Simulation summary

We ran r²SCAN+rVV10 on a surface Al atom (bonded to 6 Ni and 4 Al, and to Cl of the adsorbate; 0.1 Å above the adsorbate-free surface's top heavy atom; one of 2 alike) beside intact adsorbed BCl3 on bare (110) face of NiAl (at a coverage of 1.08/nm²) and found that its minimum bond distance r$_{min}$(Al–Ni) is 2.49 angstrom, its maximum Al–Ni bond length is 2.63 angstrom, its d$_{min}$(Al–Al) is 2.89 angstrom, its upper end of the Al–Al bond-length range is 3.01 angstrom and its interatomic distance of the Al-Cl bond (substrate to adsorbate) is 2.38 angstrom.